Cu4CaS3 (Cmcm) | HSE06 | calculated energy gap 1.04 eV